Computed values

We ran r²SCAN on the (010) face of GaNi2S3 (Cc) (5.4 Å thick film) and found that its calculated VBM–CBM gap is 0.00 eV.
We ran optB88-vdW on a neutral vacancy on the boron sublattice (site 2 of 3) in InB3N4 (P3m1) (32-atom cell, chemical potentials of the pure elements) (remark: doubtful: it includes the strain energy of another functional's geometry) and found that its E_form is 6.04 eV.
We ran LDA on arsenic replacing silicon in Y4SiPTe2 (P2/m) (1 of 4 replaced) and found that its density of states within about 0.4 eV of the Fermi energy is 0.313 states/eV per atom.
We ran PBEsol on La2RhNi3Si4 (P-4m2) and found that its density of states within about 0.4 eV of the Fermi energy is 0.577 states/eV per atom.
We ran N12 on I substituting for Te (5-fold site) in Ba2SnTe3 (P-1) (1 in 18) (remark: doubtful) and found that its calculated largest Eg near the Fermi energy is 1.558 eV and its calculated gap between the highest occupied and lowest unoccupied levels is 0.000 eV.
When the (10-11) face of Zr3Hf2N4 (P-3m1) (10.9 Å thick film) is calculated with r2SCAN+SOC, the work function Φ is 3.40 eV.
We ran HSE06 on copper replacing nickel (site 2 of 4) in Ni7Sc3P4 (C2/m) (1 of 14 replaced) and found that its energy of substitution is 0.47 eV.
We ran r²SCAN on germanium replacing aluminum (site 2 of 2) in ordered In0.5Al0.5Sb (R3m) (1 of 8 replaced) and found that its a is 4.515 Å, its cell parameter along the c axis is 44.09 Å, its doped-site bond distance d_avg, averaged over the 4 nearest neighbours is 2.762 Å and its lattice volume change on a per-atom basis is 0.571 %.
We ran r²SCAN on neutral interstitial hydrogen in CsHSe (P-1) (36-atom cell, chemical potentials of the pure elements) and found that its E_form is 1.32 eV.
When a (100) film of Ta4W (about 7 Å thick ({210} on the underlying cubic axes)) is calculated with WC, the density of states within about 0.2 eV of the Fermi energy is 0.974 states/eV per atom.
When the (100) surface of SrIr2Si2 (I4/mmm) (16.4 Å film) is calculated with HSE06, the density of states within about 0.2 eV of the Fermi energy is 0.346 states/eV per atom.
We ran PBEsol on tungsten replacing magnesium in bridgmanite (magnesium metasilicate) (1 of 8 replaced) (remark: doubtful: the cell isn't fully relaxed) and found that its total magnetization of the cell is 2 μB and its largest local magnetic moment (spin contribution) is 1.029 μB.
We ran r2SCAN-L on lanthanum replacing molybdenum in vanadyl molybdate (VMoO5) (P4/n) (1 of 4 replaced) and found that its density of states within about 0.4 eV of the Fermi energy is 0.170 states/eV per atom, its degree of spin polarisation around EF is 32.06 %, its total magnetization of the cell is 0.834 μB and its largest local magnetic moment (spin contribution) is 0.155 μB.
When PtSrBaGe (R3m) is calculated with PBEsol, the density of states within about 0.4 eV of the Fermi energy is 0.773 states/eV per atom.
When the (100) surface of V7Sn (I4/mmm) (8.5 Å film) is calculated with r2SCAN+SOC (remark: doubtful: it includes the strain energy of another functional's geometry), the specific surface energy is 2.40 J/m².
We ran HSE06 on the (110) face of MoTi5 (P-1) (5.3 Å thick film) (remark: doubtful: it includes the strain energy of another functional's geometry) and found that its specific surface energy is 2.44 J/m².